{"compound": "ZrTiN2", "space_group": "P4/mmm", "method": "PBEsol", "theoretical density [g/cc]": 6.489, "mean NN distance [Å]": 2.197, "unit-cell edge length a [Å]": 3.120, "c [Å]": 4.394, "mean bond length between the Zr site and its 6 nearest neighbours [Å]": 2.203}
{"compound": "PbBeSSe", "space_group": "P6₃mc, #186", "method": "rev-vdW-DF2", "theoretical density [g/cc]": 6.082, "mean NN distance [Å]": 2.381, "unit-cell edge length a [Å]": 3.694, "c [Å]": 15.12, "mean bond length between the Be site and its 4 nearest neighbours [Å]": 2.235}
{"compound": "Pb₂SbVO₆", "space_group": "Amm2, #38", "method": "PBEsol", "theoretical density [g/cc]": 8.791, "mean NN distance [Å]": 2.063, "unit-cell edge length a [Å]": 8.075, "b-axis lattice constant [Å]": 5.625, "c [Å]": 5.682, "mean bond length between the V site and its 4 nearest neighbours [Å]": 1.956}
{"compound": "Mn₂AlB", "space_group": "Pmn2₁, #31", "method": "PBEsol", "theoretical density [g/cc]": 5.679, "mean NN distance [Å]": 2.091, "unit-cell edge length a [Å]": 2.803, "b-axis lattice constant [Å]": 6.492, "c [Å]": 4.745, "mean bond length between the Al site and its 9 nearest neighbours [Å]": 2.454}
{"compound": "Ba₂TiNbO₆", "space_group": "P4/mmm, #123", "method": "PBEsol", "theoretical density [g/cc]": 6.512, "mean NN distance [Å]": 2.166, "unit-cell edge length a [Å]": 4.027, "mean bond length between the Ti site and its 6 nearest neighbours [Å]": 2.011}
{"compound": "Lu4Y2O9", "space_group": "R3", "method": "PBEsol", "theoretical density [g/cc]": 8.872, "mean NN distance [Å]": 2.215, "unit-cell edge length a [Å]": 6.205, "c [Å]": 17.20, "average Lu-site bond length (first coordination sphere) [Å]": 2.299}
{"compound": "LiPSe₂", "space_group": "P4/mmm, #123", "method": "PBE", "theoretical density [g/cc]": 4.450, "mean NN distance [Å]": 2.598, "unit-cell edge length a [Å]": 3.750, "c [Å]": 5.197, "minimum pair distance r_min around Li sites [Å]": 2.598}
{"compound": "GaBAs2", "space_group": "F-43m", "method": "PBEsol", "theoretical density [g/cc]": 5.294, "mean NN distance [Å]": 2.197, "unit-cell edge length a [Å]": 10.50, "mean bond length between the B site and its 4 nearest neighbours [Å]": 2.185}
{"compound": "TiZrS₄", "space_group": "P-3m1, #164", "method": "r²SCAN+D3(BJ)", "theoretical density [g/cc]": 3.542, "mean NN distance [Å]": 2.494, "unit-cell edge length a [Å]": 3.548, "c [Å]": 22.99, "mean bond length between the Ti site and its 6 nearest neighbours [Å]": 2.451}
{"compound": "In₅AlN₆", "space_group": "R3, #146", "method": "PBE", "theoretical density [g/cc]": 6.344, "mean NN distance [Å]": 2.059, "unit-cell edge length a [Å]": 6.055, "c [Å]": 16.94, "mean bond length between the In site and its 4 nearest neighbours [Å]": 2.177}
{"compound": "SrZnO₂", "space_group": "P4/mmm, #123", "method": "PBEsol", "theoretical density [g/cc]": 5.588, "mean NN distance [Å]": 2.375, "unit-cell edge length a [Å]": 3.402, "c [Å]": 4.750, "mean bond length between the Zn site and its 6 nearest neighbours [Å]": 2.395}
{"compound": "MnFeCo₂", "space_group": "P4/mmm, #123", "method": "PBE", "theoretical density [g/cc]": 8.143, "mean NN distance [Å]": 2.464, "unit-cell edge length a [Å]": 2.855, "c [Å]": 5.718, "mean bond length between the Co site and its 12 nearest neighbours [Å]": 2.595}